Compound & System & Functional & Remark & 200 °C forward rate constant, log10(k/s⁻¹) & 300 °C forward rate constant, log10(k/s⁻¹) & 400 °C forward rate constant, log10(k/s⁻¹) \\
\hline
the reaction Rh(EtCp)(cod)* → Rh(EtCp)* + cod* on Rh(211) & cod: 1,5-cyclooctadiene & harmonic transition-state theory on RPBE//rev-vdW-DF2 & an adsorbate's ring lies on the surface, and has nearly left its metal; the barrier may be far too high, as the path may not begin at the reactant's lowest pose; DFT didn't follow the whole path; the reactant is unbound in this method, so this means little & 8.4 & 9.1 & 9.6 \\